Task: estimate the r²SCAN + SOC result for tetragonal CsF₄RbSn [I4mm].
Answer: SOC-corrected r2SCAN band gap 3.90 eV

Q: What does r²SCAN + SOC give for monoclinic BeCaCl₅Na [C2/c]?
A: The SOC-corrected r2SCAN band gap is 6.15 eV.

Q: What does r²SCAN + SOC give for orthorhombic BaBrO₂Tl [Cmcm]?
A: The SOC-corrected r2SCAN band gap is 2.63 eV.

Task: estimate the r²SCAN + SOC result for BiSbCl6 [P1].
Answer: SOC-corrected r2SCAN band gap 2.18 eV

Task: estimate the r²SCAN + SOC result for monoclinic C₈H₄Cu₃IN₈ [C2/m].
Answer: SOC-corrected r2SCAN band gap 1.91 eV

Task: estimate the r²SCAN + SOC result for trigonal Ag₂BaSe₂ [P3̄m1].
Answer: SOC-corrected r2SCAN band gap 1.04 eV

Task: estimate the r²SCAN + SOC result for tetragonal CuInS₄Si [I4̄].
Answer: SOC-corrected r2SCAN band gap 1.83 eV

Task: estimate the r²SCAN + SOC result for monoclinic Be₂H₆Ra [C2/c].
Answer: SOC-corrected r2SCAN band gap 2.91 eV

Q: What does r²SCAN + SOC give for rhombohedral F₆K₂RbSb [R3]?
A: The SOC-corrected r2SCAN band gap is 5.00 eV.

Q: What does r²SCAN + SOC give for Cs4TeO5 [I4]?
A: The SOC-corrected r2SCAN band gap is 2.44 eV.

Task: estimate the r²SCAN + SOC result for Na3LiZr3Se8 [R-3m].
Answer: SOC-corrected r2SCAN band gap 0.73 eV

Task: estimate the r²SCAN + SOC result for trigonal Br₂CSc₂ [P3̄m1].
Answer: SOC-corrected r2SCAN band gap 0.91 eV